DFT results

alpha-AlF3 (R-3c), Pt on Al's site by HSE06 (remark: this charge state isn't settled) → shortest Pt–F bond length, q = +2 1.87 Å, off-center distance of the Pt dopant, charge state +2 0.00 Å, shortest Pt–F bond length, q = +1 1.91 Å, off-center distance of the Pt dopant, charge state +1 0.00 Å, shortest Pt–F bond length, q = 0 1.96 Å, off-center distance of the Pt dopant, charge state 0 0.00 Å